| crystal | symmetry | case | functional | remark | defect formation enthalpy ΔHf [eV] |
|---|---|---|---|---|---|
| cubic V7Ru | Im-3m | neutral v_Ru center, Ru-rich limit, 32-atom supercell | SCAN | doubtful: it includes the strain energy of another functional's geometry | 4.78 |